Calculated properties

[r2SCAN meta-GGA] DyH3 (P-3c1): N_5d(E_F) of Dy in states/(eV·Dy atom) = 0.011, N_1s(E_F) of H in states/(eV·H atom) = 0.002